Calculated properties

GaMe3 adsorbed on chlorinated α-Al2O3(0001), with 5.1 terminal Cl and 5.1 bridging OH per nm², coverage 0.73 per nm², intact; ωB97M-V//r²SCAN+rVV10 (remark: not checked against measurements); energy of adsorption, negative when adsorption is favorable -0.47 eV
β-Si3N4(0001) surface with 6.0 NH2/nm² and 6.0 NH/nm², reaction Cr(CO)6 → Cr(CO)5* + CO (neutral ligand's displacement), 1.50 nm² cell; transition-state theory on ωB97M-V//r²SCAN+rVV10 (remark: not checked against measurements); log10[k(300 °C)/s⁻¹], starting from the adsorbed state -0.1; log10[k(400 °C)/s⁻¹], starting from the adsorbed state 1.8
porous OSG (SiCOH) network of composition Si27C18O45H54 with three Si atoms for every two methyl groups, reaction Si-CH3 + H2S → Si-SH + CH4 of one molecule with one Si-CH3 bond, at one 1.84 Å bond picked for a low transition state, with the attacked Si bonded to 3 O and 1 C, and the leaving C to 3 H and 1 Si at angles of 111°, 111° and 112° to the bond; transition-state theory on r²SCAN+rVV10 (remark: not checked against measurements; the glass is a bond-switching model; no tunnelling or back reaction); decadic logarithm of the kinetic prefactor in s⁻¹ with the zero-point vibrational term at 25 °C 11.7; log10 of the rate constant in s⁻¹ from the pre-reaction complex at 400 °C -6.6; decadic logarithm of the rate in s⁻¹, normalised per bond, with the dissolved molecules in equilibrium with 1 bar of gas at 400 °C -10.7; decadic logarithm of the kinetic prefactor in s⁻¹ with the zero-point vibrational term at 400 °C 11.2; log10 of the rate constant in s⁻¹ from the pre-reaction complex at 900 °C 0.8; decadic logarithm of the rate in s⁻¹, normalised per bond, with the dissolved molecules in equilibrium with 1 bar of gas at 900 °C -3.8
Si52N56H16 model of Si-rich a-SiN:H with 13% hydrogen content, one NH3 molecule, at one cell's bottleneck, centred 1.74 Å from the nearest atom of the undisturbed glass, closest contact H to N 1.57 Å; r²SCAN on r²SCAN+rVV10 geometries (remark: not checked against measurements; the glass is a bond-switching model; for the intact gas, which may also react with the glass; the gas reacts beyond the saddle; a lower path may be missing); energy barrier for permeation from the gas phase to the highest saddle point on the most favourable path through the glass 4.69 eV; energy barrier for diffusion along the easiest path through the glass (highest point minus lowest-energy site) 4.96 eV
amorphous Si2N2O surface with 1.7 NH2/nm², 3.4 OH/nm² and 3.4 NH/nm², etch step (*N)(*O)2SiF + HF(g) + NH3(g) → (*N)(*O)SiF2 + *OH + NH3(g) (HF breaking the Si-O back bond, with NH3 as the proton's relay), at the Si that starts bonded to F at 1.59, O at 1.62, O at 1.62 and N at 1.70 Å, whose 1.62 Å bond breaks, 1.18 nm² cell; r²SCAN+rVV10 (remark: one patch of a glass that a learned potential made; one site of one small amorphous model; the saddle covers only a later part of the step; the surface is metastable, as it has a lower form; so low a frequency is only rough); ν_imag(TS) (lower bound) 128 cm⁻¹
reaction SiHN(C(CH3)(NCH3))(CH3)* ⟶ Me-amd* + SiH* on a NiSi(010) slab terminated by Ni and Si (cell axes ordered b < a < c), Me-amd: N,N'-dimethylacetamidinate; optB88-vdW//rev-vdW-DF2 (remark: not checked against measurements); reaction energy at infinite separation of the adsorbed species -0.55 eV
amorphous In-Ga-Zn oxide (In:Ga:Zn = 3:1:2), O atom (bonded to 1 In, 1 Ga and 1 Zn; 2.93 Å from the defect) at an O vacancy with one H 3.6 Å away (charge -1; as H on metal; the missing O was bonded to 3 In and 1 Ga; the metals nearest to the vacant site are Zn at 1.5 Å, Ga at 1.6 Å, In at 2.5 Å, Zn at 2.8 Å and Zn at 3.5 Å); LAK on r²SCAN geometries (remark: such values missed their lab check; a learned potential made the glass; it may ionize in a larger cell; metals trap two of the electrons, and in HSE06 such forms are almost never as stable as charge +1); ¹⁷O quadrupolar coupling constant C_Q 3.85 MHz
gaseous SrO, name: strontium monoxide; G0W0@ωB97X-D3(BJ)//ωB97X-D3(BJ); BE of occupied level 1 (levels counted from the highest, degeneracies grouped) 6.0 eV
aluminium nitride (AlN) in F-43m, antimony replacing aluminum at the intrinsic stacking fault on the (111) plane, charge 0; HSE06 on r²SCAN geometries (VASP) (remark: not checked against measurements); segregation energy at the site closest to the fault plane (negative = bound) 0.449 eV; ΔE_seg (most favorable site near the fault, negative = segregation favored) 0.014 eV
aqueous scission of the Si-Si bond in Si(OH)-Si by HF2⁻ together with NH4⁺ at the corner of a 10-atom silicon cage terminated with H, a cluster model of Si (111), 3 further explicit waters, etchant at 1 mol/L, its parts already together, associative path; r²SCAN-D4/SMD//B3LYP-D4 (remark: this method missed its lab check); G(reactant complex) − G(separated reactants) at 25 °C 13.5 kJ mol⁻¹; first transition-state free energy referenced to the reactants at infinite separation (silicon–fluorine bond formation, 25 °C) 51.8 kJ mol⁻¹; free energy of intermediate 1 (adduct) at 25 °C with respect to the separated reactants 43.2 kJ mol⁻¹; ΔG(separated reactants → Int2) at 25 °C, with the bond cleaved and a new substituent on the central atom 58.7 kJ mol⁻¹; Gibbs free energy change at 25 °C from the separated reactants to the third transition state (2 H transfers) 63.5 kJ mol⁻¹; ΔG of the product complex vs. separated reactants (25 °C) -52.8 kJ mol⁻¹
Sr-doped antipolar orthorhombic Pbca Hf0.5Zr0.5O2 with 6.25% Sr on the cation sites and 3.12% charge-compensating O vacancies on the O sites, clamped to the polar phase's (001) plane at 0% biaxial strain, in its own lowest orientation, one quasi-random Hf15Zr15Sr2O62 cell; r²SCAN (remark: not checked against measurements); shortest lattice parameter of the pseudocubic cell 5.058 Å; second-longest pseudocubic lattice parameter 5.120 Å; maximum pseudocubic lattice parameter 5.290 Å
zinc blende Si0.5Ge0.5, vanadium diffusing interstitially, an ordered alloy, path: the lowest for long-range travel, charge 0; GGA-PBEsol (remark: a change of spin could lower the barrier; not checked against measurements); diffusion energy barrier 1.54 eV; activation volume for migration (positive when the barrier increases with pressure) 13.0 Å³; biaxial strain sensitivity of the activation energy for migration, (001) plane, tension positive, signed minimum over orientations -87 meV/%; maximum ∂Em/∂ε_biax over orientations, (001) plane, tensile strain positive -75 meV/%; minimum strain derivative of the migration barrier over orientations, uniaxial stress along [110] (tensile strain positive) -55 meV/%; upper limit over orientations of the slope of hopping barrier versus tensile strain, uniaxial loading along [110] -25 meV/%
diamond cubic elemental silicon, pair made of substitutional As and a Si interstitial, net spin 0 μB at charge +1 and 1 μB at charge 0; HSE06 (remark: it has rearranged away from the named sites); (+/0) defect level above the top of the valence band 0.39 eV; (+/0) defect level below the bottom of the conduction band 0.75 eV
isolated Ti adatom at the B-type step (triangular microfacet) on Ru(0001); transition-state theory on r²SCAN+rVV10 with PBEsol's prefactor (remark: this method missed its lab check on barriers; the program warned about an electronic state; the slab's magnetism may be an artefact); terrace site-to-site jump frequency per path at 25 °C 1.2e+06 s⁻¹; terrace site-to-site jump frequency per path at 100 °C 2.4e+07 s⁻¹; terrace site-to-site jump frequency per path at 250 °C 7.5e+08 s⁻¹; terrace site-to-site jump frequency per path at 400 °C 5.1e+09 s⁻¹
monoclinic hafnium(IV) oxide in P21/c, pair made of Ba on the Hf site and F on the O site, in its lowest form at each charge; HSE06 (remark: a charge isn't stable at this strain; not checked against measurements); E_form(ε_biax = +2%) − E_form(ε_biax = 0), (001) plane, q = -3, EF = EV -711 meV
a shorted capacitor of wurtzite Al0.67Sc0.33N (0001) between Ti-ended TiN(111) electrodes, 8 cation planes thick, ordered alloy with zigzag chains of the rarer cation, rock-salt TiN strained to fit the film, single domain, with Al in place of the metal of the electrode's first plane at its top interface, polarized away from the top interface, planes counted from the interface that the polarization points away from; r²SCAN+rVV10 (remark: not checked against measurements; the electrode is strained by up to 5.6%; an interface reacted); layer-projected DOS at the Fermi energy, cation layer 1 0.021 per eV per cation; layer-projected DOS at the Fermi energy, cation layer 2 0.010 per eV per cation; layer-projected DOS at the Fermi energy, cation layer 3 0.00094 per eV per cation; layer-projected DOS at the Fermi energy, cation layer 4 0.00021 per eV per cation; layer-projected DOS at the Fermi energy, cation layer 5 0.00033 per eV per cation; layer-projected DOS at the Fermi energy, cation layer 6 0.0016 per eV per cation